DFT results

* α-In2Se3-type In2S3 monolayer, at -4% biaxial strain, uniform polarization reversal at fixed lattice, starting with the fourfold metal below and sixfold above, s is the path length over all atoms: r2SCAN+rVV10 (remark: not checked against measurements) height of the middle anion above the metals' mean at s = 0.29 Å 0.34 Å, height of the middle anion above the metals' mean at s = 0.66 Å 0.31 Å, height of the middle anion above the metals' mean at s = 0.89 Å 0.29 Å, height of the middle anion above the metals' mean at s = 1.19 Å 0.23 Å, height of the middle anion above the metals' mean at s = 1.49 Å 0.17 Å, height of the middle anion above the metals' mean at s = 1.8 Å 0.10 Å